Calculated properties

1. glassy InGaZnO4, In atom (bonded to 5 O; to 6 O without the defect; 2.41 Å from the defect) at an O vacancy holding two H (charge +2; as one H on metal and a hydroxyl; the missing O was bonded to 3 In and 1 Zn; nearest metals In at 2.0 Å, In at 2.3 Å, In at 2.4 Å, Zn at 2.4 Å and Zn at 3.0 Å): r2SCAN (remark: such values missed their lab check, which had only other elements; a learned potential made the glass) nuclear quadrupole interaction constant C_Q(¹¹⁵In) -127 MHz, electric-field-gradient (EFG) asymmetry η 0.85